a dielectric-dependent hybrid + spin-orbit coupling predicts that AgTaO3/LaSc0.25Al0.75O3, (001) orientation, at the in-plane lattice constant of SrTiO3 has a ΔE_v (first layer relative to the second layer) of 0.585 eV, a theoretical E_g(first layer) of 3.285 eV and a theoretical E_g(second layer) of 6.115 eV.
a dielectric-dependent hybrid + spin-orbit coupling predicts that LaSc0.5Al0.5O3/NaNb0.5Ta0.5O3, (001) orientation, at the in-plane lattice constant of NaNb0.5Ta0.5O3 has a ΔE_v (first layer relative to the second layer) of 0.100 eV, a theoretical E_g(first layer) of 6.534 eV and a theoretical E_g(second layer) of 3.959 eV.